First-principles data

## Mg2B (P-3m1)
DFT-r2SCAN results
total magnetic moment per atom: 0.00 Bohr magnetons per atom

## orthorhombic KLaSiO4 (Pnma)
DFT-r2SCAN results
total magnetic moment per atom: 0.00 Bohr magnetons per atom

## La2Cu2Sn (Cmmm)
DFT-r2SCAN results
total magnetic moment per atom: 0.00 Bohr magnetons per atom

## hexagonal Zr3Al3C5 (P6_3/mmc)
DFT-r2SCAN results
total magnetic moment per atom: 0.00 Bohr magnetons per atom

## triclinic ordered CuIn0.5Al0.5Se1.5S0.5 (P1)
DFT-r2SCAN results
total magnetic moment per atom: 0.00 Bohr magnetons per atom

## zinc-blende CuO
DFT-r2SCAN results
total magnetic moment per atom: 0.47 Bohr magnetons per atom

## cubic TiWRe2 (Fm-3m)
DFT (LDA) results
total magnetic moment per atom: 0.00 Bohr magnetons per atom

## monoclinic BiAl(BO3)2 (C2)
DFT-r2SCAN results
total magnetic moment per atom: 0.00 Bohr magnetons per atom

## Tm3AsS2 (Immm)
DFT-r2SCAN results
remark: 4f moments left out
total magnetic moment per atom: 0.00 Bohr magnetons per atom

## Li3In2 (R-3m)
DFT-r2SCAN results
total magnetic moment per atom: 0.00 Bohr magnetons per atom

## LiMgNbO4 (P4322)
DFT-r2SCAN results
total magnetic moment per atom: 0.00 Bohr magnetons per atom

## rhombohedral LaGe3 (R-3m)
r2SCAN+rVV10 results
total magnetic moment per atom: 0.00 Bohr magnetons per atom

## tetragonal CsSH (I4/m)
r2SCAN+rVV10 results
total magnetic moment per atom: 0.00 Bohr magnetons per atom

## orthorhombic CaV2O4 (Pnma)
DFT-r2SCAN results
total magnetic moment per atom: 0.00 Bohr magnetons per atom

## orthorhombic SrV2O6 (Pnma)
DFT-r2SCAN results
total magnetic moment per atom: 0.00 Bohr magnetons per atom

## orthorhombic AgMgGaSe3 (C222_1)
DFT-r2SCAN results
total magnetic moment per atom: 0.00 Bohr magnetons per atom

## rock-salt LaSe
r2SCAN+rVV10 results
total magnetic moment per atom: 0.00 Bohr magnetons per atom

## monoclinic ordered Hf2.5Zr0.5N2 (C2/m)
r2SCAN+rVV10 results
total magnetic moment per atom: 0.00 Bohr magnetons per atom

## cubic Li3Bi
r2SCAN+rVV10 results
total magnetic moment per atom: 0.00 Bohr magnetons per atom

## kesterite Na2ZnSnS4
PBE0 results
total magnetic moment per atom: 0.00 Bohr magnetons per atom

## Zn16AuSi15O48 (P1)
DFT-r2SCAN results
remark: the magnetic order is undecided
total magnetic moment per atom: 0.01 Bohr magnetons per atom

## orthorhombic Cu8Si (Cmcm)
r2SCAN+rVV10 results
total magnetic moment per atom: 0.00 Bohr magnetons per atom

## monoclinic Fe7Re(PO4)8 (Pm)
r2SCAN+U results
remark: the magnetic order is undecided
total magnetic moment per atom: 0.02 Bohr magnetons per atom

## monoclinic Ba2Fe2Ge2N (C2/m)
DFT-r2SCAN results
total magnetic moment per atom: 0.00 Bohr magnetons per atom

## Li3Ag7Sn2 (I4/mmm)
DFT-r2SCAN results
total magnetic moment per atom: 0.00 Bohr magnetons per atom

## YCI (C2/m)
rev-vdW-DF2 results
total magnetic moment per atom: 0.00 Bohr magnetons per atom

## triclinic Cr7TiO12 (P1)
DFT-r2SCAN results
total magnetic moment per atom: 0.10 Bohr magnetons per atom

## rhombohedral CaTiSb2 (R-3m)
r2SCAN+rVV10 results
total magnetic moment per atom: 0.00 Bohr magnetons per atom

## orthorhombic BaY2S4 (Pnma)
DFT-HSE06 results
total magnetic moment per atom: 0.00 Bohr magnetons per atom

## Fe7Si4O16 (P-1)
r2SCAN+U results
remark: the magnetic order is undecided
total magnetic moment per atom: 0.07 Bohr magnetons per atom

## monoclinic AgMn6(P3O10)(P2O7)2 (P2_1/m)
r2SCAN+U results
remark: the magnetic order is undecided
total magnetic moment per atom: 0.13 Bohr magnetons per atom

## C40 VSi2 (P6422)
r2SCAN+rVV10 results
remark: the magnetic order is undecided
total magnetic moment per atom: 0.06 Bohr magnetons per atom